DFT (r2SCAN) predicts that La5Fe2Al3 (No. 63) has a La 5d PDOS per atom integrated over occupied states of 2.3, a barycentre of the filled part of the La 5d band referenced to the Fermi energy of -1.48 eV, a La 4f PDOS per atom integrated over occupied states of 0.1, a barycentre of the filled part of the La 4f band referenced to the Fermi energy of -1.04 eV, a Fe 3d PDOS per atom integrated over occupied states of 6.7 and a barycentre of the filled part of the Fe 3d band referenced to the Fermi energy of -2.36 eV.
r²SCAN+rVV10 predicts that C15H14F2N2O (No. 18) has a N 2p PDOS per atom integrated over occupied states of 3.8, a mean energy of the filled nitrogen 2p states measured from the valence band edge of -4.82 eV, a F 2p PDOS per atom integrated over occupied states of 5.3 and a mean energy of the filled fluorine 2p states measured from the valence band edge of -5.77 eV.
DFT (r2SCAN) gives Ba3Y2O5Br2 (No. 139) a Br 4p PDOS per atom integrated over occupied states of 5.7 and a mean energy of the filled bromine 4p states measured from the valence band edge of -2.04 eV.
DFT (r2SCAN) predicts that Ca5Sn2Sb (No. 140) has a Sb 5p PDOS per atom integrated over occupied states of 4.9 and a mean energy of the filled antimony 5p states measured from the valence band edge of -2.31 eV.
r²SCAN+U gives Ac2MgVO6 (No. 148) an O 2p PDOS per atom integrated over occupied states of 4.9 and a mean energy of the filled oxygen 2p states measured from the valence band edge of -3.41 eV.
r²SCAN+rVV10 gives Li2TlSbCl6 (No. 148) a Tl 6s PDOS per atom integrated over occupied states of 2.0, a mean energy of the filled thallium 6s states measured from the valence band edge of -3.78 eV, a Tl 6p PDOS per atom integrated over occupied states of 0.7, a Sb 5s PDOS per atom integrated over occupied states of 2.0, a mean energy of the filled antimony 5s states measured from the valence band edge of -7.37 eV and a Sb 5p PDOS per atom integrated over occupied states of 1.9.
DFT (r2SCAN) predicts that Gd(IO3)3 (No. 14) has a Gd 5d PDOS per atom integrated over occupied states of 1.1, a mean energy of the filled gadolinium 5d states measured from the valence band edge of -3.10 eV, a Gd 4f PDOS per atom integrated over occupied states of 7.1, a mean energy of the filled gadolinium 4f states measured from the valence band edge of -2.46 eV, an I 5p PDOS per atom integrated over occupied states of 2.2 and a mean energy of the filled iodine 5p states measured from the valence band edge of -4.92 eV.
DFT (r2SCAN) gives Ca3Ag5Al6 (Pmmn) an Ag 4d PDOS per atom integrated over occupied states of 9.8, a barycentre of the filled part of the Ag 4d band referenced to the Fermi energy of -5.61 eV, an Al 3p PDOS per atom integrated over occupied states of 2.7 and a barycentre of the filled part of the Al 3p band referenced to the Fermi energy of -2.76 eV.